Simulation summary

formula  case  functional  remark  result
amorphous In-Zn mixed oxide with a molar In-to-Zn ratio of 1:2  Zn atom (bonded to 4 O at 1.94 to 2.05 Å) (the lower in coupling of 2 such), defect-free, melt-quenched sample 5  DFT-r2SCAN  such values missed their lab check; a learned potential made the glass  ⁶⁷Zn quadrupole coupling C_Q (eQV_zz/h) -20.0 MHz; electric-field-gradient (EFG) asymmetry η 0.74
amorphous In-Zn oxide (In:Zn = 1:5)  Zn atom (bonded to 3 O and 1 H; to 4 O without the defect; 1.93 Å from the defect) at interstitial H (charge -1; as H on metal; nearest metals Zn at 1.7 Å, Zn at 1.7 Å, Zn at 1.9 Å, Zn at 3.1 Å and Zn at 3.2 Å)  LAK on r2SCAN geometries  such values missed their lab check; a learned potential made the glass; usually not the lowest form at this charge  ⁶⁷Zn quadrupole coupling C_Q (eQV_zz/h) 17.0 MHz
amorphous InGaZnO4 of low density (5.53 g/cm³)  Zn atom (bonded to 4 O; to 5 O without the defect; 3.29 Å from the defect) at interstitial H (charge +1; as a hydroxyl; nearest metals Ga at 2.3 Å, Zn at 2.3 Å, Zn at 2.7 Å, Ga at 2.8 Å and In at 3.0 Å)  HSE06 on r2SCAN geometries  such values missed their lab check; a learned potential made the glass  ⁶⁷Zn quadrupole coupling C_Q (eQV_zz/h) 24.2 MHz
amorphous In-Ga-Zn-O (In:Ga:Zn = 2:1:3)  Zn atom (bonded to 3 O; to 4 O without the defect; 3.46 Å from the defect) at an O vacancy holding two H (charge +2; as one H on metal and a hydroxyl; the missing O was bonded to 2 In and 2 Zn; nearest metals In at 2.1 Å, In at 2.2 Å, Zn at 2.6 Å, Zn at 3.1 Å and Zn at 3.2 Å)  DFT-r2SCAN  such values missed their lab check; a learned potential made the glass  ⁶⁷Zn quadrupole coupling C_Q (eQV_zz/h) 50.4 MHz; electric-field-gradient (EFG) asymmetry η 0.78
amorphous In-Ga-Zn-O (In:Ga:Zn = 1:3:6)  Zn atom (bonded to 4 O; 3.72 Å from the defect) at interstitial H (charge -1; as H on metal; nearest metals Ga at 1.6 Å, Ga at 2.0 Å, Ga at 2.9 Å, In at 3.0 Å and Zn at 3.3 Å)  DFT-r2SCAN  such values missed their lab check; a learned potential made the glass; usually not the lowest form at this charge  ⁶⁷Zn quadrupole coupling C_Q (eQV_zz/h) -15.9 MHz; electric-field-gradient (EFG) asymmetry η 0.45
amorphous In-Ga-Zn oxide (In:Ga:Zn = 10:1:1)  Zn atom (bonded to 3 O; to 4 O without the defect; 2.61 Å from the defect) at an O vacancy (charge 0; the missing O was bonded to 3 In and 1 Zn; nearest metals In at 2.1 Å, In at 2.1 Å, Zn at 2.6 Å, In at 2.9 Å and Zn at 3.7 Å)  HSE06 on r2SCAN geometries  such values missed their lab check; a learned potential made the glass  ⁶⁷Zn quadrupole coupling C_Q (eQV_zz/h) 49.4 MHz
amorphous Ga-Zn oxide (Ga:Zn = 2:1)  Zn atom (bonded to 4 O; 3.94 Å from the defect) at an O vacancy (charge 0; the missing O was bonded to 2 Ga and 1 Zn; nearest metals Ga at 1.4 Å, Zn at 1.7 Å, Ga at 1.8 Å, Zn at 3.3 Å and Ga at 3.5 Å)  HSE06 on r2SCAN geometries  such values missed their lab check; a learned potential made the glass  ⁶⁷Zn quadrupole coupling C_Q (eQV_zz/h) 19.9 MHz
amorphous Ga-Zn mixed oxide with a molar Ga-to-Zn ratio of 1:2  Zn atom (bonded to 4 O; 3.20 Å from the defect) at an O vacancy holding one H (charge +1; as H on metal; the missing O was bonded to 2 Ga and 1 Zn; nearest metals Ga at 2.1 Å, Zn at 2.3 Å, Ga at 2.4 Å, Ga at 3.0 Å and Zn at 3.2 Å)  HSE06 on r2SCAN geometries  such values missed their lab check; a learned potential made the glass; includes a lasting rearrangement of the glass  ⁶⁷Zn quadrupole coupling C_Q (eQV_zz/h) -11.8 MHz
amorphous In-Ga-Zn oxide (In:Ga:Zn = 1:1:2)  Zn atom (bonded to 4 O; 3.76 Å from the defect) at an O vacancy with one H 2.1 Å away (charge -1; as H on metal; the missing O was bonded to 2 Ga and 1 Zn; the metals nearest to the vacant site are Ga at 1.4 Å, Ga at 1.4 Å, Zn at 2.1 Å, In at 3.1 Å and Zn at 3.1 Å)  DFT-r2SCAN  such values missed their lab check; a learned potential made the glass; metals trap two of the electrons, and in HSE06 such forms are almost never as stable as charge +1  ⁶⁷Zn quadrupole coupling C_Q (eQV_zz/h) -10.7 MHz; electric-field-gradient (EFG) asymmetry η 0.35
amorphous In-Zn oxide (In:Zn = 1:1)  Zn atom (bonded to 4 O at 1.87 to 2.19 Å), defect-free, quenched sample 6  DFT-r2SCAN  such values missed their lab check; a learned potential made the glass  ⁶⁷Zn quadrupole coupling C_Q (eQV_zz/h) 27.7 MHz; electric-field-gradient (EFG) asymmetry η 0.84
amorphous In-Ga-Zn-O (In:Ga:Zn = 5:1:6)  Zn atom (bonded to 4 O; 2.92 Å from the defect) at interstitial H (charge -1; as a hydroxyl; nearest metals Zn at 2.4 Å, In at 2.4 Å, Zn at 2.4 Å, In at 2.5 Å and Zn at 2.9 Å)  LAK on r2SCAN geometries  such values missed their lab check; a learned potential made the glass; the structure isn't a minimum in HSE06; it may ionize in a larger cell; metals trap two of the electrons, and in HSE06 such forms are almost never as stable as charge +1  ⁶⁷Zn quadrupole coupling C_Q (eQV_zz/h) -16.3 MHz
amorphous Ga-Zn mixed oxide with a molar Ga-to-Zn ratio of 1:5  Zn atom (neighbours O at 1.90, 1.95 and 2.09 Å; H at 1.64 Å; nearest metal Zn at 2.92 Å; 1.64 Å from the defect) at an O vacancy holding one H (charge +1; as H on metal; the missing O was bonded to 5 Zn; nearest metals Zn at 1.9 Å, Zn at 2.3 Å, Zn at 2.3 Å, Zn at 2.4 Å and Zn at 2.7 Å)  DFT-r2SCAN  such values missed their lab check; a learned potential made the glass  ⁶⁷Zn quadrupole coupling C_Q (eQV_zz/h) 25.9 MHz; electric-field-gradient (EFG) asymmetry η 0.32
amorphous Ga-Zn oxide (Ga:Zn = 1:1)  Zn atom (bonded to 5 O; to 4 O without the defect; 2.56 Å from the defect) at interstitial H (charge -1; as a hydroxyl; nearest metals Zn at 2.6 Å, Ga at 2.6 Å, Zn at 2.7 Å, Zn at 2.8 Å and Ga at 2.9 Å)  HSE06 on r2SCAN geometries  such values missed their lab check; a learned potential made the glass; metals trap two of the electrons  ⁶⁷Zn quadrupole coupling C_Q (eQV_zz/h) -22.8 MHz
amorphous In-Ga-Zn-O (In:Ga:Zn = 1:1:4)  Zn atom (bonded to 4 O at 1.94 to 2.08 Å), defect-free, melt-quenched sample 5  HSE06 on r2SCAN geometries  such values missed their lab check; a learned potential made the glass  ⁶⁷Zn quadrupole coupling C_Q (eQV_zz/h) 36.1 MHz
amorphous In-Ga-Zn oxide (In:Ga:Zn = 5:1:3)  Zn atom (neighbours O at 1.94, 1.95 and 1.97 Å; H at 1.66 Å; nearest metal Zn at 2.77 Å; 1.66 Å from the defect) at an O vacancy holding two H (charge 0; as two H on metals; the missing O was bonded to 2 In and 2 Zn; nearest metals In at 2.1 Å, Zn at 2.3 Å, In at 2.4 Å, Zn at 2.6 Å and Zn at 3.7 Å)  HSE06 on r2SCAN geometries  such values missed their lab check; a learned potential made the glass  ⁶⁷Zn quadrupole coupling C_Q (eQV_zz/h) 24.6 MHz; electric-field-gradient (EFG) asymmetry η 0.48
amorphous In-Ga-Zn-O (In:Ga:Zn = 3:2:1)  Zn atom (bonded to 4 O; 2.98 Å from the defect) at an O vacancy holding one H (charge +1; as H on metal; the missing O was bonded to 1 In, 2 Ga and 1 Zn; nearest metals Ga at 1.8 Å, In at 2.0 Å, Ga at 2.6 Å, Zn at 3.1 Å and Ga at 3.2 Å)  LAK on r2SCAN geometries  such values missed their lab check; a learned potential made the glass  ⁶⁷Zn quadrupole coupling C_Q (eQV_zz/h) 39.5 MHz
amorphous In-Zn mixed oxide with a molar In-to-Zn ratio of 2:1  Zn atom (bonded to 4 O; 3.51 Å from the defect) at an O vacancy holding one H (charge -1; as H on metal; the missing O was bonded to 3 In; nearest metals In at 1.7 Å, In at 1.9 Å, In at 2.2 Å, In at 3.3 Å and In at 3.7 Å)  LAK on r2SCAN geometries  such values missed their lab check; a learned potential made the glass; it may ionize in a larger cell; metals trap two of the electrons, and in HSE06 such forms are almost never as stable as charge +1  ⁶⁷Zn quadrupole coupling C_Q (eQV_zz/h) 19.6 MHz
amorphous In-Ga-Zn-O (In:Ga:Zn = 4:1:1)  Zn atom (bonded to 5 O; 3.18 Å from the defect) at interstitial H (charge -1; as H on metal; nearest metals Zn at 1.7 Å, In at 1.9 Å, In at 3.1 Å, Zn at 3.2 Å and In at 3.2 Å)  DFT-r2SCAN  such values missed their lab check; a learned potential made the glass; usually not the lowest form at this charge  ⁶⁷Zn quadrupole coupling C_Q (eQV_zz/h) 11.4 MHz; electric-field-gradient (EFG) asymmetry η 0.37
amorphous In-Zn mixed oxide with a molar In-to-Zn ratio of 1:3  Zn atom (bonded to 4 O; 3.88 Å from the defect) at an O vacancy with one H 3.0 Å away (charge -1; as H on metal; the missing O was bonded to 1 In and 3 Zn; the metals nearest to the vacant site are Zn at 1.4 Å, Zn at 1.5 Å, In at 2.1 Å, Zn at 2.5 Å and Zn at 3.2 Å)  HSE06 on r2SCAN geometries  such values missed their lab check; a learned potential made the glass; it may ionize in a larger cell; metals trap two of the electrons, and in HSE06 such forms are almost never as stable as charge +1  ⁶⁷Zn quadrupole coupling C_Q (eQV_zz/h) 21.4 MHz
amorphous In-Ga-Zn oxide (In:Ga:Zn = 1:3:2)  Zn atom (bonded to 4 O; 3.92 Å from the defect) (the higher in coupling of 2 such) at an O vacancy holding one H (charge +1; as H on metal; the missing O was bonded to 1 Ga and 3 Zn; nearest metals Zn at 1.9 Å, Zn at 1.9 Å, Ga at 2.4 Å, Zn at 3.0 Å and Ga at 3.4 Å)  HSE06 on r2SCAN geometries  such values missed their lab check; a learned potential made the glass  ⁶⁷Zn quadrupole coupling C_Q (eQV_zz/h) -13.2 MHz
amorphous In-Ga-Zn oxide (In:Ga:Zn = 1:4:1)  Zn atom (bonded to 4 O; 2.84 Å from the defect) at interstitial H (charge -1; as H on metal; nearest metals In at 1.7 Å, Ga at 2.6 Å, In at 2.7 Å, Ga at 2.8 Å and Zn at 2.8 Å)  LAK on r2SCAN geometries  such values missed their lab check; a learned potential made the glass; usually not the lowest form at this charge  ⁶⁷Zn quadrupole coupling C_Q (eQV_zz/h) 14.9 MHz
amorphous Ga-Zn mixed oxide with a molar Ga-to-Zn ratio of 5:1  Zn atom (with a share of the trapped electrons; neighbours O at 2.00, 2.04 and 2.13 Å; nearest metal Ga at 2.60 Å; 1.6 Å from the defect) at an O vacancy (charge 0; the missing O was bonded to 1 Ga and 2 Zn; nearest metals Ga at 1.5 Å, Zn at 1.6 Å, Zn at 2.5 Å, Ga at 3.2 Å and Ga at 3.5 Å)  LAK on r2SCAN geometries  such values missed their lab check; a learned potential made the glass  ⁶⁷Zn quadrupole coupling C_Q (eQV_zz/h) -13.8 MHz; electric-field-gradient (EFG) asymmetry η 0.77
amorphous In-Ga-Zn oxide (In:Ga:Zn = 3:1:1)  Zn atom (bonded to 4 O at 1.91 to 2.09 Å), defect-free, quenched sample 8  DFT-r2SCAN  such values missed their lab check; a learned potential made the glass  ⁶⁷Zn quadrupole coupling C_Q (eQV_zz/h) 29.2 MHz; electric-field-gradient (EFG) asymmetry η 0.36
amorphous In-Ga-Zn-O (In:Ga:Zn = 2:3:1)  Zn atom (bonded to 4 O; 3.79 Å from the defect) at an O vacancy with one H 4.2 Å away (charge -1; as H on metal; the missing O was bonded to 2 In and 2 Ga; the metals nearest to the vacant site are In at 1.6 Å, Zn at 1.8 Å, Ga at 1.9 Å, Ga at 3.1 Å and Ga at 3.6 Å)  HSE06 on r2SCAN geometries  such values missed their lab check; a learned potential made the glass; it may ionize in a larger cell; metals trap two of the electrons, and in HSE06 such forms are almost never as stable as charge +1; the sign means little, as η is near 1  ⁶⁷Zn quadrupole coupling C_Q (eQV_zz/h) -13.7 MHz
amorphous In-Ga-Zn-O (In:Ga:Zn = 3:1:2)  Zn atom (with a share of the trapped electrons; neighbours O at 1.99, 2.01 and 2.08 Å; nearest metal In at 2.69 Å; 1.78 Å from the defect) at an O vacancy holding one H (charge -1; as H on metal; the missing O was bonded to 1 In and 2 Zn; nearest metals Zn at 1.8 Å, In at 1.9 Å, Zn at 1.9 Å, In at 3.1 Å and Ga at 3.5 Å)  HSE06 on r2SCAN geometries  such values missed their lab check; a learned potential made the glass; it may ionize in a larger cell; metals trap two of the electrons, and in HSE06 such forms are almost never as stable as charge +1  ⁶⁷Zn quadrupole coupling C_Q (eQV_zz/h) -12.9 MHz; electric-field-gradient (EFG) asymmetry η 0.76